DFT results

| Compound | System | Theory | Remark | Reaction enthalpy at 298 K [kJ/mol] | Gibbs energy of reaction at 100 °C and 1 bar [kJ/mol] | Gibbs energy of reaction at 200 °C and 1 bar [kJ/mol] | Gibbs energy of reaction at 300 °C and 1 bar [kJ/mol] | Gibbs energy of reaction at 400 °C and 1 bar [kJ/mol] |
|---|---|---|---|---|---|---|---|---|
| gas-phase silylation Ir(acac)(cod) + SiH4 → Ir(SiH3)(cod) + Hacac | Hacac: acetylacetone (enol), acac: acetylacetonate, cod: 1,5-cyclooctadiene | ωB97M-V//ωB97X-D3(BJ) | not checked against measurements | 166.3 | 141.4 | 134.3 | 127.1 | 119.9 |